Formula  Symmetry  System  Theory  Remark  Surface energy [J/m2]  experiment
(110) CuMgPd$_{2}$ surface  Fm-3m  6.4 Å film  r²SCAN+SOC  doubtful: it includes the strain energy of another functional's geometry  1.4  -
(11-20) ordered Mg$_{0.25}$Cd$_{0.75}$S$_{0.25}$Te$_{0.75}$ surface  P3m1  8.9 Å film  N12-SX  doubtful: it includes the strain energy of another functional's geometry  0.2  -
(010) ordered Mg$_{0.25}$Cd$_{0.25}$Zn$_{0.5}$Se surface  Cm  8.2 Å film  PBEsol  -  0.4  -
(001) Al$_{2}$V$_{5}$ surface  C2/m  19.9 Å film  r2SCAN  -  2.7  -
(001) Ag$_{5}$In$_{4}$ surface  P-1  8.8 Å film  PBEsol  -  0.8  -
C54 TiGe2  Fddd  (010) surface, 8.5 Å film  PBEsol  -  1.5  -
(11-20) ordered In$_{0.75}$Al$_{0.25}$Sb surface  P3m1  11.3 Å film  PET-OMAD-S (machine-learned potential)  -  0.4  -
(110) Ru$_{5}$V$_{4}$Zr surface  P4/mmm  6.3 Å film  MACE-MPA-0 (machine-learned potential)  -  2.1  -
Sc2Zr2N3  C2/m  (001) surface, 5.4 Å film  PBEsol  -  2.2  -
PbS  P21/m  (010) surface, 6.0 Å film  WC  doubtful: it includes the strain energy of another functional's geometry  0.4  -
(010) NNbTa surface  P2$_{1}$/m  7.7 Å film  r2SCAN  -  2.8  -
(110) rubidium aluminate surface  I-42d  11.9 Å film  HSE06  -  1.2  -
Hf5Ru6Sn  Immm  (001) surface, 6.8 Å film  PET-MAD-S 1.6 (machine-learned potential)  -  2.9  -
Y2C  P-3m1  (11-20) surface, 7.1 Å film  MACE-MPA-0 (machine-learned potential)  -  1.0  -
Hf5In2  C2/m  (100) surface, 12.6 Å film  HSE12s  doubtful: it includes the strain energy of another functional's geometry  2.0  -
(010) AgSbSe surface  Pnma  6.4 Å film  LDA  doubtful: it includes the strain energy of another functional's geometry  0.3  -
(001) NbO$_{4}$Rh surface  P2/c  7.7 Å film  HSE06  -  1.5  -
(10-10) Al$_{3}$FeSn$_{2}$Y$_{3}$ surface  P-62m  12.4 Å film  HSEsol  doubtful: it includes the strain energy of another functional's geometry  1.3  -
(001) ScZn$_{3}$Zr surface  Cmcm  8.5 Å film  PET-OMat-S (machine-learned potential)  -  1.4  -
Rb2RuCl4Br2  I4/mmm  (100) surface, 3.6 Å film  PBEsol  -  0.1  -
(11-20) strontium tin oxide surface  R-3c  5.8 Å film  HSE06  -  1.0  -
(010) CoGe$_{4}$NiRu$_{2}$ surface  Cm  3.7 Å film  vdW-DF-cx  doubtful: it includes the strain energy of another functional's geometry  1.8  -
(001) vanadium metal surface  Pm-3n  4.1 Å film  MEAM (force field)  -  2.4  V (bcc, Im-3m): mean surface energy = 2.5 J/m²
In2GaAs2Sb  P-3m1  (10-10) surface, 6.8 Å film  r2SCAN  -  0.5  -